Computed values

Compound & Symmetry & System & Method & Remark & Result \\
\hline
AlN & P6_3mc & periodically ordered alloy containing 1 B_Al per 6 Al lattice sites, B4 parent lattice, cell formula Al5BN6, cell symmetry P31m, total charge 0, tensile axis [0001], uniaxial stress conditions & PBEsol & - & true axial stress σt under 1% tensile strain 3.52 GPa; true axial stress σt under 2.5% tensile strain 8.94 GPa; true axial stress σt under 5% tensile strain 17.9 GPa; true axial stress σt under 7.5% tensile strain 26.1 GPa; true axial stress σt under 8.8% tensile strain 28.9 GPa; true axial stress σt under 9.6% tensile strain 30.6 GPa \\
free pair of neutral sulfur and germanium atoms & - & lowest state found, E(AB) − E(A) − E(B) & scalar-relativistic CCSD(T) & not checked against measurements & potential energy of interaction with the atoms 1.8 Å apart -4.664 eV \\
amorphous In-Zn oxide (In:Zn = 2:1) & - & O atom (bonded to 4 In at 2.06 to 2.23 Å), defect-free, quenched sample 1 & r²SCAN & such values missed their lab check; a learned potential made the glass & C_Q (e²qQ/h) of ¹⁷O -2.33 MHz; η (EFG) 0.29 \\
amorphous carbon-doped silicon oxide (SiCOH) with a methyl/Si molar ratio of unity (represented by Si22C22O33H66) & - & one CH4 molecule, at the migration bottleneck of one glass model, centred 1.79 Å from the nearest atom before gas insertion, tightest contact 2.25 Å from guest H to host O & r2SCAN+rVV10 & not checked against measurements; the glass is a bond-switching model; one of the path's saddles is unconfirmed, so the barrier may be too low; a lower path may be missing & activation energy of permeability (peak of the lowest-barrier path across the glass, gas-phase reference) 0.30 eV; energy barrier for diffusion along the easiest path through the glass (highest point minus lowest-energy site) 0.59 eV; permeation-barrier zero-point correction ΔE_ZPE 0.08 eV \\